{"formula": "tetragonal BeO7Si2Sr2", "sg": "P42/mnm", "xc": "r2SCAN meta-GGA", "density [g cm⁻³]": 3.87, "decomposition energy (negative if stable) [meV per atom]": 29, "cohesive energy per atom [eV per atom]": 6.24}
{"formula": "rhombohedral BLuN2", "sg": "R-3c", "xc": "r2SCAN meta-GGA", "density [g cm⁻³]": 8.49, "decomposition energy (negative if stable) [meV per atom]": 88, "cohesive energy per atom [eV per atom]": 6.66}